Computed values

BeCu/Ge(100) interface by r²SCAN with HSE06 band edges (remark: this method failed its lab check) → Ec − EF at the interface 0.58 eV, EF − Ev at the interface 0.07 eV
Re2P/InGaP2(001) interface by r²SCAN with HSE06 band edges (remark: this method failed its lab check) → Ec − EF at the interface 0.84 eV, EF − Ev at the interface 0.90 eV
film of Mo(110) on CaTiO3(001) by r²SCAN+rVV10 with HSE06 band edges → Ec − EF at the interface 0.04 eV
Ag(111) on LaAlO3(10−14) (rhombohedral perovskite structure) by r²SCAN+rVV10 with HSE06 band edges → Ec − EF at the interface 1.59 eV
P41212 Ti5Si4(100) on F-43m AlSb(110) by r²SCAN+rVV10 with HSE06 band edges (remark: this method failed a lab check: a barrier's change between two metals on one substrate) → Ec − EF at the interface 1.19 eV, EF − Ev at the interface 0.36 eV
Im-3m Ta(110) on C2/m As2Te3(201) by r²SCAN+rVV10 with HSE06 band edges (remark: this method failed a lab check: a barrier's change between two metals on one substrate) → Ec − EF at the interface 0.24 eV, EF − Ev at the interface 0.42 eV
SrSi/ZnO(0001) interface by r²SCAN with HSE06 band edges (remark: this method failed its lab check) → Ec − EF at the interface -1.26 eV, EF − Ev at the interface 3.76 eV
Au2Bi on diamond(001) by r²SCAN with HSE06 band edges (remark: this method failed its lab check) → Ec − EF at the interface 4.23 eV, EF − Ev at the interface 1.07 eV
Fd-3m LaMg2(111) on P63/mmc MoSe2(0001) by r²SCAN+rVV10 with HSE06 band edges (remark: this method failed a lab check: a barrier's change between two metals on one substrate) → Ec − EF at the interface 0.45 eV, EF − Ev at the interface 0.95 eV
film of Pd(111) on bixbyite-structured In2O3(110) by r²SCAN+rVV10 with HSE06 band edges → Ec − EF at the interface 0.25 eV
film of Pd(111) on Zr-ended SrZrO3(010) by r²SCAN+rVV10 with HSE06 band edges → Ec − EF at the interface 2.57 eV
TiCo2 on BAs(110) by r²SCAN with HSE06 band edges (remark: this method failed its lab check) → Ec − EF at the interface 1.32 eV, EF − Ev at the interface 0.44 eV
tetragonal TaO2(100) deposited on trigonal ZrS2(0001) by r²SCAN+rVV10 with HSE06 band edges (remark: this method failed a lab check: a barrier's change between two metals on one substrate) → Ec − EF at the interface 0.24 eV, EF − Ev at the interface 1.43 eV
film of Al(001) on Li-ended LiAlO2(101) by r²SCAN+rVV10 with HSE06 band edges → Ec − EF at the interface 2.68 eV
Cr3Ge on AlP(110) by r²SCAN with HSE06 band edges (remark: this method failed its lab check) → Ec − EF at the interface 0.68 eV, EF − Ev at the interface 1.58 eV
bcc Nb(100) deposited on monoclinic TaON(11-1) by r²SCAN+rVV10 with HSE06 band edges (remark: this method failed a lab check: a barrier's change between two metals on one substrate) → Ec − EF at the interface 0.49 eV, EF − Ev at the interface 2.59 eV
Fm-3m ScSb(100) on Cmc21 BaMgF4(010) by r²SCAN+rVV10 with HSE06 band edges (remark: this method failed a lab check: a barrier's change between two metals on one substrate) → Ec − EF at the interface 2.22 eV, EF − Ev at the interface 7.24 eV
Sc2Pt/c-BN(110) interface by r²SCAN with HSE06 band edges (remark: this method failed its lab check) → Ec − EF at the interface 3.81 eV, EF − Ev at the interface 1.98 eV
Ta2Ni/Ga2AsSb(001) interface by r²SCAN with HSE06 band edges (remark: this method failed its lab check) → Ec − EF at the interface 0.15 eV, EF − Ev at the interface 0.26 eV
Pm-3m NbIr3(111) on Cmc21 Al4CO4(010) by r²SCAN+rVV10 with HSE06 band edges (remark: this method failed a lab check: a barrier's change between two metals on one substrate) → Ec − EF at the interface 2.08 eV, EF − Ev at the interface 3.13 eV
bcc Nb(110) deposited on benitoite-type BaTiSi3O9(0001) by r²SCAN+rVV10 with HSE06 band edges (remark: this method failed a lab check: a barrier's change between two metals on one substrate) → Ec − EF at the interface 0.95 eV, EF − Ev at the interface 4.12 eV
film of CoAl(110) on 4H-structured SiC(10−10) by r²SCAN+rVV10 with HSE06 band edges → Ec − EF at the interface 1.60 eV
TaB on GaN(0001) by r²SCAN with HSE06 band edges (remark: this method failed its lab check) → Ec − EF at the interface 1.20 eV, EF − Ev at the interface 1.95 eV
P63/mmc Mo2GaC(0001) on P2/c ScTaO4(110) by r²SCAN+rVV10 with HSE06 band edges (remark: this method failed a lab check: a barrier's change between two metals on one substrate) → Ec − EF at the interface 1.79 eV, EF − Ev at the interface 4.00 eV